First-principles data

the gas-phase dissociative ionization e⁻ + GeEt3 → GeEt2⁺ + C2H5 + 2 e⁻; CCSD(T)//ωB97X-D3(BJ) (remark: not checked against measurements); reaction threshold energy from thermochemistry at 0 K 9.66 eV
the gas-phase dissociative electron attachment e⁻ + GeCl(NH2) → GeCl⁻ + NH2; ωB97M-V//ωB97X-D3(BJ) (remark: not checked against measurements); reaction threshold energy from thermochemistry at 0 K 2.53 eV
the gas-phase ion-pair formation e⁻ + C2F3Br → CFBrCF⁺ (rearranged) + F⁻ + e⁻, parent molecule: bromotrifluoroethylene; PBE0-D3(BJ)//ωB97X-D3(BJ) (remark: not checked against measurements; a ground state's spin is unsure); reaction threshold energy from thermochemistry at 0 K 11.55 eV
the gas-phase dissociative electron attachment e⁻ + SiMe3(SMe) → SiMe2(SMe)⁻ + CH3; ωB97M-V//ωB97X-D3(BJ) (remark: not checked against measurements); reaction threshold energy from thermochemistry at 0 K 2.56 eV
F⁻ formation from gaseous IrF₂(NH₂) by electron-induced ion-pair dissociation, leaving IrF(NH₂)⁺; ωB97M-V//ωB97X-D3(BJ) (remark: not checked against measurements); reaction threshold energy from thermochemistry at 0 K 9.46 eV
the gas-phase dissociative ionization e⁻ + ZrOCl → ZrCl + O⁺ + 2 e⁻; r2SCAN-D4//ωB97X-D3(BJ) (remark: not checked against measurements; a ground state's spin is unsure); reaction threshold energy from thermochemistry at 0 K 21.51 eV
the gas-phase dissociative electron attachment e⁻ + HfHF2 → HfHF + F⁻; ωB97M-V//ωB97X-D3(BJ) (remark: not checked against measurements; spin-contaminated); reaction threshold energy from thermochemistry at 0 K 3.62 eV
the gas-phase ion-pair formation e⁻ + Ti(NH2)3(NMe2) → Ti(NH2)2(NMe2)⁺ + NH2⁻ + e⁻; B2GP-PLYP-D3(BJ)//ωB97X-D3(BJ) (remark: not checked against measurements); reaction threshold energy from thermochemistry at 0 K 9.02 eV
the gas-phase dissociative ionization e⁻ + AcOnBu → CH3CH2CH2CH2O + CH3CO⁺ + 2 e⁻, parent molecule: butyl acetate; r2SCAN-D4//ωB97X-D3(BJ); reaction threshold energy from thermochemistry at 0 K 11.05 eV
gas-phase DEA reaction CH₂FO + e⁻ → HCHO + F⁻, parent molecule: fluoromethoxy radical; CCSD(T)//ωB97X-D3(BJ) (remark: not checked against measurements); reaction threshold energy from thermochemistry at 0 K -1.60 eV
electron-induced loss of a singly charged oxygen cation from gas-phase Ta(O)H₂ leaving neutral TaH₂ and 2 free electrons; ωB97M-V//ωB97X-D3(BJ) (remark: not checked against measurements; a ground state's spin is unsure); reaction threshold energy from thermochemistry at 0 K 22.19 eV
gas-phase DEA reaction SeOBr + e⁻ → SeO + Br⁻; CCSD(T)//ωB97X-D3(BJ) (remark: not checked against measurements); reaction threshold energy from thermochemistry at 0 K -1.52 eV
gas-phase DEA reaction HfCl₂(OH)₂ + e⁻ → HfCl(OH)₂ + Cl⁻; CCSD(T)//ωB97X-D3(BJ) (remark: not checked against measurements); reaction threshold energy from thermochemistry at 0 K 1.77 eV
electron-induced loss of a singly charged fluorine cation from gas-phase OsOF₄ leaving neutral OsOF₃ and 2 free electrons; PBE0-D3(BJ)//ωB97X-D3(BJ) (remark: not checked against measurements); reaction threshold energy from thermochemistry at 0 K 21.08 eV
non-resonant production of the Pt⁺/S⁻ ion pair by electron impact on gaseous PtS; r2SCAN-D4//ωB97X-D3(BJ) (remark: not checked against measurements; includes a large, rough spin-orbit shift); reaction threshold energy from thermochemistry at 0 K 11.56 eV
gas-phase dissociative electron attachment e⁻ + Ta(NtBu)(NMe2)2 → Ta(NMe2)2 + NtBu⁻; ωB97M-V//ωB97X-D3(BJ) (remark: not checked against measurements); reaction threshold energy from thermochemistry at 0 K 5.54 eV